Within GW (G0W0 from PBEsol), Cs$_{2}$KCo$_{3}$Se$_{6}$ (#12) (+1.2% biaxial strain in the (100) plane) is found to have a calculated band gap of 0.92 eV.
PdMgF$_{6}$ (#148) was studied in r²SCAN, where its lowest optical phonon at the zone centre (negative if imaginary) equals 145.8 cm⁻¹, its mean lattice thermal conductivity at 300 K equals 10.32 W/(m K), its lattice thermal conductivity across the c axis at 300 K equals 8.964 W/(m K), its lattice thermal conductivity along the c axis at 300 K equals 13.04 W/(m K) and its mean lattice thermal conductivity at 300 K with a single isotope of each element equals 10.40 W/(m K).
Within r²SCAN, TaMoW$_{2}$ (#225) is found to have a volume of 16.2 Å³/atom.
La2PtPdP2 (P-6m2) (-2% biaxial strain in the (0001) plane) was studied in r²SCAN, where its density of states within about 0.2 eV of the Fermi level equals 0.387 states/eV per atom and its mean in-plane stress, positive in tension equals -4.989 GPa.
Ga$_{3}$AlB$_{3}$N$_{7}$ (#160) was studied in TASK, where its calculated smallest direct gap equals 4.316 eV.
Within HSE06, HgZn$_{3}$Se$_{3}$Te (#156) is found to have a calculated band gap of 1.09 eV.
LiAlSi (#216) was studied in PBEsol, where its bulk modulus equals 66 GPa.
HgPbSn$_{2}$Te$_{4}$ (#10) was studied in BLYP (remark: doubtful: it includes the strain energy of another functional's geometry), where its formation energy equals -0.15 eV/atom.
Within PET-OMAD-S (machine-learned potential), Mg$_{2}$Y$_{2}$LuIn (#164) is found to have a volume of 25.5 Å³/atom.
Within SCAN+rVV10, BaCu2Si (R-3m) is found to have a density of states within about 0.2 eV of the Fermi level of 0.403 states/eV per atom and a mean Fermi velocity of 5.945 10⁵ m/s.
ZrAuAg$_{2}$ (#25) was studied in PBEsol, where its bulk modulus equals 128 GPa.
Within rVV10, SnZr$_{2}$Se$_{3}$Te$_{3}$ (#8) is found to have a lowest optical phonon at the zone centre (negative if imaginary) of 34.26 cm⁻¹.
Ruddlesden-Popper Sr$_{3}$Fe$_{2}$O$_{6}$ (#139) (+4.5% shear strain between [001] and [110]) was studied in optB86b-vdW (remark: not the ground state), where its magnetic moment equals 0.76 μB/atom.
AlBNAs (#38) was studied in optB88-vdW (remark: doubtful), where its hole mass (harmonic mean over directions) equals 0.362 m_e.
ZrNbCN (#123) was studied in LAK, where its calculated band gap equals 0.00 eV.
TaNb2C (P63/mmc) was studied in MACE-MPA-0 (machine-learned potential) (remark: without LO-TO splitting), where its highest zone-center phonon equals 522 cm-1.